Simulation summary

With HSE03, we obtain for monoclinic CaLaCuTe3(010) surface (P21/m) (film 8.6 angstroms in thickness) a calculated bandgap energy of 1.9 eV. Calculations on hexagonal MoN2(11-20) surface (P-6m2) (film 11.5 angstroms in thickness) with hybrid DFT (HSE06) yield a calculated bandgap energy of 0.0 eV. With r²SCANh, we obtain for monoclinic K4Pd2Te3Se (Cm) a calculated bandgap energy of 1.6 eV. Calculations on SnPbSeTe (C2) with DFT (r2SCAN) yield a calculated bandgap energy of 0.2 eV.